Computed values

We ran r2SCAN+rVV10 on RhNb2O7 in P4/mbm (remark: the magnetic order is undecided) and found that its largest atomic moment is 0.51 μB, its magnetisation is 0.00 T, its size of the spin polarisation at Fermi level is 0.00 % and its lead of parallel spins over the best other order is -1 meV per magnetic atom. We ran r2SCAN on GeNbO₄ in I4₁md and found that its shear modulus is 116 GPa and its Young's modulus is 300 GPa. When NaYSn in P4/nmm is calculated with r2SCAN, the formation energy is -0.54 eV per atom. We ran r2SCAN+U on WB2O5 in P21/c and found that its shear modulus is 146 GPa and its Young's modulus is 366 GPa. We ran r2SCAN on SrYAlTiO₆ in P2₁ and found that its magnetic moment is 0.00 μB per atom. We ran r2SCAN on Sc3AlO in Pm-3m and found that its formation energy is -1.56 eV per atom. We ran r2SCAN+U on LiMgZnCoMn2O8 in Cmc21 (remark: the magnetic order is undecided) and found that its largest atomic moment is 2.62 μB, its magnetisation is 0.52 T and its lead of parallel spins over the best other order is -1 meV per magnetic atom. We ran r2SCAN on LaYIn₄ in P6/mmm and found that its magnetic moment is 0.00 μB per atom. When alpha-zinc phosphate is calculated with r2SCAN, the bulk modulus is 38 GPa. When KSrNbVO6 in I4122 (double counting: following, bands: r2scan, kelvin: 600) is calculated with r2SCAN+DMFT at 600 K, paramagnetic, the paramagnet's gap by DMFT is 0.0 eV, the paramagnet's largest lasting local moment along one axis by DMFT is 0.62 μB and the largest instantaneous local moment along one axis by DMFT is 1.56 μB. We ran r2SCAN on Ir₃B in R3̄c and found that its formation energy is 0.12 eV per atom. We ran r2SCAN on CaHfGe₂ in R3̄m and found that its magnetic moment is 0.00 μB per atom. When TiVF₆ in Fm3̄m is calculated with r2SCAN, the shear modulus is 46 GPa and the Young's modulus is 119 GPa. When Sr₂RhO₅ in Pnma is calculated with HSE06, the calculated band gap is 1.55 eV. We ran r2SCAN on SrIn2Ge6As2 in P-3m1 and found that its magnetic moment is 0.00 μB per atom. When Cu₃ZnTe₄ in P3m1 is calculated with r2SCAN+rVV10, the density is 6.28 g/cm³, the energy above competing phases is 35 meV/atom, the cohesive energy is 3.16 eV/atom and the states at Fermi level is 0.23 per eV per atom.